First-principles data

ScIr3Al2 in P4/mmm / HISS / calculated electronic band gap 0.00 eV
orthorhombic FI3K2V in Immm / DFT-PBEsol (remark: without LO-TO splitting) / highest Γ-point phonon frequency 339 1/cm
rhombohedral cadmium selenide in R3m / DFT-r2SCAN (remark: without LO-TO splitting) / highest Γ-point phonon frequency 195 1/cm
D022 VAl3 in I4/mmm, -0.8% uniaxial strain along [100] / DFT-r2SCAN / N(E) within ~0.2 eV of EF 0.213 states/eV per atom / average band velocity magnitude at EF 2.043 10⁵ m/s / strain energy Es 0.589 meV per atom / uniaxial tensile stress (negative in compression) -1.627 GPa
AlBNP in Pmm2, -3% biaxial strain in the (010) plane / DFT-HSE06 (remark: doubtful) / strain energy Es 15.76 meV per atom
MgCd3Zn2Se6 in P3m1 / DFT-PBEsol / average volume per atom 25.8 Å³ per atom
tetragonal TiTaPtAl5 intermetallic in P4/mmm / DFT-HSE06 / N(E) within ~0.2 eV of EF 0.508 states/eV per atom
GaAlAsSb in R3m, +4.5% shear strain between [11-20] and [0001] / DFT-r2SCAN / strain energy Es 5.521 meV per atom / σ_shear 1.513 GPa